Calculated properties

dissociation of adsorbed AlH3Br into AlH2Br* and H* on Al-terminated ZrAl3(110) (D0₂₃ structure)
functional: r²SCAN+rVV10//rev-vdW-DF2
remark: the same calculation in rev-vdW-DF2 missed its lab check
activation barrier relative to the adsorbed reactant: 0.09 eV

monocation [Sc(H2PO4)2(H2O)4]⁺ in water solution, octahedral, singlet, ligand bound by 2 phosphoryl O, protonated at phosphoryl O ×4; ligand, in any protonation state: phosphate
functional: ωB97M-V/SMD//B3LYP-D4 with no outer waters
lowest Wiberg bond order from Sc to the ligand's phosphoryl O: 0.56
highest Sc–phosphoryl O Wiberg bond index to the ligand: 0.59
lowest Wiberg index between scandium and an aqua ligand: 0.33
WBI_max(Sc–OH₂): 0.38